First-principles data

When Zn4Cd6SeSTe8 (P1) is calculated with Stillinger-Weber (force field), the v_t (polycrystal) is 2.007 km s⁻¹ and the Debye temperature Θ_D from the average sound velocity is 214.9 K.

We ran HSEsol on the (100) face of CsCNSe (Pnma) (t_film = 12.1 Å) and found that its computed band gap E_g is 4.7 eV.

When substitutional Co on the Cu site in NbCuAl2 (P4/mmm) (site fraction 1/8) is calculated with GGA-PBEsol, the mean density of states in a window of roughly ±0.4 eV centred on E_F is 0.380 states/eV per atom, the spin polarization P close to the Fermi level is -13.37 %, the total spin magnetic moment of the cell is 1.241 Bohr magnetons and the largest local spin magnetic moment μ_spin is 0.965 Bohr magnetons.

When YZr3 (P6_3/mmc) is calculated with r²SCAN, the mean density of states in a window of roughly ±0.2 eV centred on E_F is 0.820 states/eV per atom.

We ran r2SCAN+D4 on Ga6Al15Si2P19 (Cm) (two solute atoms near each other) and found that its binding energy E_b of the defect pair (negative for attraction) is -0.741 eV.

When substitutional As on the S site (site 1 of 6) in ordered HfS1.5Se0.5 (P3m1) (4.17% As-doped) is calculated with r²SCAN (remark: doubtful: the moment doesn't fit the electron count, so bands are partly filled on this k-mesh), the computed maximum bandgap in the neighbourhood of the Fermi energy is 0.664 eV and the computed E_LUMO − E_HOMO is 0.000 eV.

When Zr3Pd4SbPAs2 (Fmm2) is calculated with HSE, the computed band gap E_g is 0.6 eV.

When substitutional As on the S site (site 1 of 3) in a sheet of Hf2Pt2S3Se5 (site fraction 1/9) is calculated with r²SCAN, the total spin magnetic moment of the cell is 1 Bohr magnetons and the largest local spin magnetic moment μ_spin is 0.380 Bohr magnetons.

We ran GGA-PBEsol on Ru substituting for Rh in MgRh2NiC (P4/mmm) (1 in 12) and found that its substitution energy is 0.7 eV.

When a neutral Zr vacancy in ZrTi2N (Cmmm) (36-atom cell) is calculated with r²SCAN, the average outward relaxation of the first-neighbor shell around the defect is 0.083 Å and the largest atomic shift in the host crystal is 0.083 Å.

When Ca6CuPtAu (P312) is calculated with r²SCAN, the mean density of states in a window of roughly ±0.4 eV centred on E_F is 0.544 states/eV per atom.

We ran HSE on a (001)-oriented film of Ni5GeAs2 (film thickness ~11 Å, plane indexed on the ordered lattice, Bi replacing the outermost As atoms) and found that its work function Φ is 4.3 eV.